DFT results

compound; symmetry; case; theory; result
yttrium gold germanide Y3Au2Ge4; C2/m; -; PET-MAD-S 1.6 (machine-learned potential); mean atomic volume 21.3 Å³ per atom
YbBr2 (ytterbium(II) bromide); Pbcn; (001) facet, t_film = 10.8 Å; HSE06; calculated band gap E_g 3.06 eV
Hg2SiTe4; I-42m; (101) facet, t_film = 16.7 Å; TM; electron affinity 4.09 eV
low-temperature chromium triiodide; -; 2D sheet, 2-layer slab; MVS; magnetization M 0.75 Bohr magnetons per atom